Computed values

1. Fe3Ni3Pd2Pt2 (space group P4mm): PBEsol unit-cell parameter a 2.647 Å, c lattice constant 17.99 Å
2. HgSeTeZn (space group Pm): r2SCAN unit-cell parameter a 7.522 Å, cell parameter along the b axis 4.325 Å, c lattice constant 10.63 Å
3. Al2Fe (space group P4/mmm), point defect Zn_Fe, on 1 of 8 sublattice sites: PBEsol unit-cell parameter a 4.144 Å, c lattice constant 2.642 Å, average bond length at the dopant site (10 nearest neighbors) 2.542 Å, ΔV_atom/V_atom 1.510 %
4. Ir6RhV (space group P4/mmm), point defect W_V, on 1 of 4 sublattice sites: r2SCAN unit-cell parameter a 3.829 Å, c lattice constant 7.661 Å, average bond length at the dopant site (12 nearest neighbors) 2.704 Å, ΔV_atom/V_atom 0.643 %
5. ScTa8V15 (space group R-3m): r2SCAN unit-cell parameter a 10.04 Å, c lattice constant 12.57 Å
6. Cu3Sr (space group C2/m): r2SCAN unit-cell parameter a 9.255 Å, cell parameter along the b axis 5.343 Å, c lattice constant 8.979 Å
7. Ga5Al3P8 (space group Pm), Si substituting for P (site 1 of 8), 1 in 16: r2SCAN unit-cell parameter a 6.681 Å, cell parameter along the b axis 3.872 Å, c lattice constant 12.88 Å, average bond length at the dopant site (4 nearest neighbors) 2.399 Å, ΔV_atom/V_atom 0.636 %
8. NbW2MoTe8 (space group Pmm2), Sb substituting for Te (next to 1 Nb and 2 W), 1 in 16: r²SCAN+rVV10 unit-cell parameter a 3.572 Å, cell parameter along the b axis 14.07 Å, c lattice constant 6.198 Å, average bond length at the dopant site (3 nearest neighbors) 2.764 Å, ΔV_atom/V_atom -0.658 %